Calculated properties

[HSE06] Mg9Si5 (space group P63/m, no. 176), Co_Mg center (4-fold site), 1-in-18 replacement: density of states within about 0.4 eV of the Fermi level = 0.199 states/eV per atom